formula, system, method, remark, result
CN adlayer on the Si-terminated TiSi(210) surface (b < c < a), cell cross-section 0.97 nm^2, optB88-vdW//rev-vdW-DF2, not checked against measurements, "adlayer formation energy per adsorbate at 1.0 nm⁻², from CH4(g), NH3(g) and H2(g) 1.88 eV; adlayer formation energy per adsorbate at 2.1 nm⁻², from CH4(g), NH3(g) and H2(g) 1.95 eV; adlayer formation energy per adsorbate at 3.1 nm⁻², from CH4(g), NH3(g) and H2(g) 2.08 eV; adlayer formation energy per adsorbate at 4.1 nm⁻², from CH4(g), NH3(g) and H2(g) 2.13 eV; adlayer formation energy per adsorbate at 6.2 nm⁻², from CH4(g), NH3(g) and H2(g) 2.31 eV; adlayer formation energy per adsorbate at 8.2 nm⁻², from CH4(g), NH3(g) and H2(g) 2.46 eV"
layer of CH3C adsorbed on the nitrogen-terminated (10-11) face of epsilon-TaN, cell cross-section 1.12 nm^2, optB88-vdW//rev-vdW-DF2, not checked against measurements; the surface itself rearranges, "E_f per adsorbate at 10.7 nm⁻² (average, referenced to CH4(g) and H2(g)) 2.30 eV"
N adatom overlayer on Hf/N-terminated HfN(100), cell cross-section 1.03 nm^2, r2SCAN+rVV10//rev-vdW-DF2, not checked against measurements; the surface itself rearranges; the program warned about an electronic state, "average formation energy per adsorbate with respect to N2 gas, 3.9 adsorbates/nm² 0.04 eV; average formation energy per adsorbate with respect to N2 gas, 10.7 adsorbates/nm² 0.28 eV; average formation energy per adsorbate with respect to N2 gas, 11.7 adsorbates/nm² 0.41 eV"
adlayer of RhCp on Rh(111), cell cross-section 1.57 nm^2, r2SCAN+rVV10//rev-vdW-DF2, not checked against measurements; the slab's lower magnetic state isn't used, "mean reaction energy per adsorbate for forming the adlayer from Rh(s), CH4(g) and H2(g), at 5.7 nm⁻² 6.58 eV"
Mo(321) slab with a CHC adsorbate layer, cell cross-section 1.11 nm^2, r2SCAN+rVV10//rev-vdW-DF2, "the surface itself rearranges; a forced packing, past saturation", "E_f per adsorbate at 12.6 nm⁻² (average, referenced to CH4(g) and H2(g)) 3.11 eV"
an adlayer of MeCp on Al/Sc-terminated Al3Sc(111), 2.03 nm² cell, r2SCAN+rVV10//rev-vdW-DF2, not checked against measurements, "E_f per adsorbate at 0.5 nm⁻² (average, referenced to CH4(g) and H2(g)) 5.69 eV; E_f per adsorbate at 1.0 nm⁻² (average, referenced to CH4(g) and H2(g)) 5.75 eV; E_f per adsorbate at 1.5 nm⁻² (average, referenced to CH4(g) and H2(g)) 5.80 eV; E_f per adsorbate at 2.0 nm⁻² (average, referenced to CH4(g) and H2(g)) 5.88 eV"
adlayer of NiCp on Ni-terminated δ-Ni2Si(100) (axes b < a < c), cell cross-section 1.57 nm^2, rev-vdW-DF2, not checked against measurements, "mean reaction energy per adsorbate for forming the adlayer from Ni(s), CH4(g) and H2(g), at 5.7 nm⁻² 5.80 eV"
atomic Al overlayer on RhAl(110) with both Al and Rh exposed, cell cross-section 1.01 nm^2, rev-vdW-DF2, not checked against measurements; lies above a mixture of thinner and denser layers in rev-vdW-DF2, "average formation energy per adsorbate with respect to solid Al, 5.9 adsorbates/nm² -0.41 eV; average formation energy per adsorbate with respect to solid Al, 7.9 adsorbates/nm² -0.40 eV; average formation energy per adsorbate with respect to solid Al, 9.9 adsorbates/nm² -0.39 eV"
an adlayer of CH3C on Si/Ti-terminated C54-TiSi2(131) (axes a < b < c), 1.11 nm² cell, r2SCAN+rVV10//rev-vdW-DF2, not checked against measurements, "E_f per adsorbate at 0.9 nm⁻² (average, referenced to CH4(g) and H2(g)) 1.49 eV; E_f per adsorbate at 1.8 nm⁻² (average, referenced to CH4(g) and H2(g)) 1.40 eV; E_f per adsorbate at 2.7 nm⁻² (average, referenced to CH4(g) and H2(g)) 1.49 eV; E_f per adsorbate at 3.6 nm⁻² (average, referenced to CH4(g) and H2(g)) 1.54 eV; E_f per adsorbate at 5.4 nm⁻² (average, referenced to CH4(g) and H2(g)) 1.62 eV; E_f per adsorbate at 7.2 nm⁻² (average, referenced to CH4(g) and H2(g)) 1.75 eV"
overlayer of atomic carbon on the Sc/Si-terminated (010) surface of ScSi (lattice parameters c < a < b), cell cross-section 1.16 nm^2, RPBE//rev-vdW-DF2, not checked against measurements; the surface itself rearranges, "E_f per adsorbate at 12.0 nm⁻² (average, referenced to CH4(g) and H2(g)) 2.45 eV"
an adlayer of atomic N on Al-terminated Al3Ti(110), 1.4 nm² cell, rev-vdW-DF2, "not checked against measurements; the surface itself rearranges; lies above a mixture of thinner and denser layers in rev-vdW-DF2; may be far too high, as forms that rebuild the surface were set aside", "average formation energy per adsorbate with respect to N2 gas, 10.7 adsorbates/nm² -1.58 eV; average formation energy per adsorbate with respect to N2 gas, 13.6 adsorbates/nm² -1.55 eV"
CN adlayer on the Si-terminated HfSi(210) surface (b < c < a), cell cross-section 1.07 nm^2, r2SCAN+rVV10//rev-vdW-DF2, not checked against measurements; at best metastable in rev-vdW-DF2, "adlayer formation energy per adsorbate at 7.5 nm⁻², from CH4(g), NH3(g) and H2(g) 2.74 eV"
atomic H overlayer on the Al-terminated γ-TiAl(110) surface, cell cross-section 1.37 nm^2, optB88-vdW//rev-vdW-DF2, not checked against measurements, "average formation energy per adsorbate with respect to H2 gas, 0.7 adsorbates/nm² -0.55 eV; average formation energy per adsorbate with respect to H2 gas, 2.2 adsorbates/nm² -0.56 eV; average formation energy per adsorbate with respect to H2 gas, 4.4 adsorbates/nm² -0.53 eV; average formation energy per adsorbate with respect to H2 gas, 6.6 adsorbates/nm² -0.48 eV; average formation energy per adsorbate with respect to H2 gas, 8.8 adsorbates/nm² -0.41 eV; average formation energy per adsorbate with respect to H2 gas, 11.0 adsorbates/nm² -0.38 eV"
an adlayer of atomic Cl on Mo/Si-terminated tetragonal MoSi2(110), 1.25 nm² cell, rev-vdW-DF2, not checked against measurements, "average formation energy per adsorbate with respect to Cl2 gas, 10.4 adsorbates/nm² -1.71 eV; average formation energy per adsorbate with respect to Cl2 gas, 11.2 adsorbates/nm² -1.58 eV"
atomic O adlayer on Si-terminated Mo3Si(110), cell cross-section 1.35 nm^2, RPBE//rev-vdW-DF2, not checked against measurements; lies above a mixture of thinner and denser layers in rev-vdW-DF2, "average formation energy per adsorbate with respect to O2 gas, 3.0 adsorbates/nm² -2.73 eV; average formation energy per adsorbate with respect to O2 gas, 5.9 adsorbates/nm² -2.74 eV; average formation energy per adsorbate with respect to O2 gas, 8.9 adsorbates/nm² -2.73 eV"
adlayer of Me-amd on Si-terminated MnP-type RhSi(011) (axes b < a < c), "1.58 nm² cell, Me-amd: N,N'-dimethylacetamidinate", optB88-vdW//rev-vdW-DF2, "not checked against measurements; a forced packing, past saturation", "adlayer formation energy per adsorbate at 5.1 nm⁻², from CH4(g), NH3(g) and H2(g) 3.85 eV"
Al(CH3) on Al-terminated theta-CuAl2(001), cell cross-section 1.46 nm^2, r2SCAN+rVV10//rev-vdW-DF2, not checked against measurements, "mean reaction energy per adsorbate for forming the adlayer from Al(s), CH4(g) and H2(g), at 0.7 nm⁻² 0.44 eV; mean reaction energy per adsorbate for forming the adlayer from Al(s), CH4(g) and H2(g), at 9.6 nm⁻² 0.40 eV"
Cl adatom layer on the (111) face of platinum, cell cross-section 1.29 nm^2, rev-vdW-DF2, the surface itself rearranges; lies above a mixture of thinner and denser layers in rev-vdW-DF2, "average formation energy per adsorbate with respect to Cl2 gas, 12.4 adsorbates/nm² -0.69 eV"
atomic O adlayer on Si-terminated NbSi2(10-12), cell cross-section 1.53 nm^2, optB88-vdW//rev-vdW-DF2, not checked against measurements; the surface itself rearranges, "average formation energy per adsorbate with respect to O2 gas, 2.0 adsorbates/nm² -3.98 eV; average formation energy per adsorbate with respect to O2 gas, 5.9 adsorbates/nm² -3.91 eV; average formation energy per adsorbate with respect to O2 gas, 7.8 adsorbates/nm² -3.89 eV; average formation energy per adsorbate with respect to O2 gas, 11.7 adsorbates/nm² -3.88 eV; average formation energy per adsorbate with respect to O2 gas, 13.7 adsorbates/nm² -3.86 eV; average formation energy per adsorbate with respect to O2 gas, 15.6 adsorbates/nm² -3.85 eV"
atomic chlorine on the Si-terminated (011) face of PtSi (axes b < a < c), cell cross-section 1.58 nm^2, RPBE//rev-vdW-DF2, not checked against measurements; the surface itself rearranges, "average formation energy per adsorbate with respect to Cl2 gas, 10.1 adsorbates/nm² -1.30 eV"
atomic fluorine on the Si-terminated (011) face of IrSi (axes b < a < c), cell cross-section 1.57 nm^2, rev-vdW-DF2, "not checked against measurements; the surface itself rearranges; may be far too high, as forms that rebuild the surface were set aside", "average formation energy per adsorbate with respect to F2 gas, 7.6 adsorbates/nm² -3.83 eV"
Si-terminated CoSi2(111) with an adlayer of CH2CHCH2, cell cross-section 1.12 nm^2, rev-vdW-DF2, not checked against measurements, "E_f per adsorbate at 0.9 nm⁻² (average, referenced to CH4(g) and H2(g)) 2.45 eV; E_f per adsorbate at 1.8 nm⁻² (average, referenced to CH4(g) and H2(g)) 2.48 eV; E_f per adsorbate at 2.7 nm⁻² (average, referenced to CH4(g) and H2(g)) 2.56 eV; E_f per adsorbate at 3.6 nm⁻² (average, referenced to CH4(g) and H2(g)) 2.63 eV"
Ru(10-11) slab with a C2H5 adsorbate layer, cell cross-section 0.93 nm^2, r2SCAN+rVV10//rev-vdW-DF2, "at best metastable in rev-vdW-DF2; a forced packing, past saturation", "E_f per adsorbate at 10.8 nm⁻² (average, referenced to CH4(g) and H2(g)) 2.10 eV"
N adatom overlayer on Al/Ni-terminated NiAl(110), cell cross-section 0.94 nm^2, rev-vdW-DF2, not checked against measurements; the surface itself rearranges, "average formation energy per adsorbate with respect to N2 gas, 6.4 adsorbates/nm² -0.20 eV; average formation energy per adsorbate with respect to N2 gas, 10.7 adsorbates/nm² -0.17 eV"
C2H5 adlayer on the Al/Co-terminated CoAl(110) surface, cell cross-section 0.91 nm^2, optB88-vdW//rev-vdW-DF2, not checked against measurements, "E_f per adsorbate at 7.7 nm⁻² (average, referenced to CH4(g) and H2(g)) 1.50 eV; E_f per adsorbate at 8.8 nm⁻² (average, referenced to CH4(g) and H2(g)) 1.73 eV"
an adlayer of acac on Ru/Si-terminated CsCl-type RuSi(110), "1.7 nm² cell, acac: acetylacetonate", optB88-vdW//rev-vdW-DF2, not checked against measurements, "adlayer formation energy per adsorbate at 4.1 nm⁻², from CH4(g), H2O(g) and H2(g) 4.78 eV"
an adlayer of atomic Ti on N/Ti-terminated TiN(100), 1.07 nm² cell, r2SCAN+rVV10//rev-vdW-DF2, not checked against measurements; lies above a mixture of thinner and denser layers in rev-vdW-DF2, "average formation energy per adsorbate with respect to solid Ti, 3.7 adsorbates/nm² 0.93 eV; average formation energy per adsorbate with respect to solid Ti, 5.6 adsorbates/nm² 0.72 eV"
N adatom layer on the (110) face of tungsten, cell cross-section 1.14 nm^2, optB88-vdW//rev-vdW-DF2, -, "average formation energy per adsorbate with respect to N2 gas, 14.1 adsorbates/nm² -1.31 eV"
Cp-covered Ni/Si-terminated NiSi(111), cell cross-section 1.16 nm^2, RPBE//rev-vdW-DF2, not checked against measurements, "E_f per adsorbate at 0.9 nm⁻² (average, referenced to CH4(g) and H2(g)) 5.93 eV; E_f per adsorbate at 1.7 nm⁻² (average, referenced to CH4(g) and H2(g)) 6.01 eV; E_f per adsorbate at 2.6 nm⁻² (average, referenced to CH4(g) and H2(g)) 6.07 eV; E_f per adsorbate at 5.2 nm⁻² (average, referenced to CH4(g) and H2(g)) 7.36 eV"
atomic F adlayer on Si-terminated Mo5Si3(110), cell cross-section 1.01 nm^2, RPBE//rev-vdW-DF2, "not checked against measurements; the surface itself rearranges; may be far too high, as forms that rebuild the surface were set aside", "average formation energy per adsorbate with respect to F2 gas, 16.9 adsorbates/nm² -3.14 eV"
layer of adsorbed (CH3)3CN on β-Mo2N(001) with mixed Mo/N termination, cell cross-section 1.62 nm^2, optB88-vdW//rev-vdW-DF2, not checked against measurements, "adlayer formation energy per adsorbate at 0.6 nm⁻², from CH4(g), NH3(g) and H2(g) 1.25 eV; adlayer formation energy per adsorbate at 1.2 nm⁻², from CH4(g), NH3(g) and H2(g) 1.26 eV; adlayer formation energy per adsorbate at 1.9 nm⁻², from CH4(g), NH3(g) and H2(g) 1.28 eV; adlayer formation energy per adsorbate at 2.5 nm⁻², from CH4(g), NH3(g) and H2(g) 1.49 eV; adlayer formation energy per adsorbate at 3.1 nm⁻², from CH4(g), NH3(g) and H2(g) 1.61 eV; adlayer formation energy per adsorbate at 3.7 nm⁻², from CH4(g), NH3(g) and H2(g) 1.68 eV"
EtCp-covered IrAl(110) with Al/Ir termination, cell cross-section 1.02 nm^2, RPBE//rev-vdW-DF2, not checked against measurements, "E_f per adsorbate at 1.0 nm⁻² (average, referenced to CH4(g) and H2(g)) 7.95 eV; E_f per adsorbate at 2.0 nm⁻² (average, referenced to CH4(g) and H2(g)) 7.97 eV; E_f per adsorbate at 2.9 nm⁻² (average, referenced to CH4(g) and H2(g)) 8.46 eV; E_f per adsorbate at 3.9 nm⁻² (average, referenced to CH4(g) and H2(g)) 8.73 eV"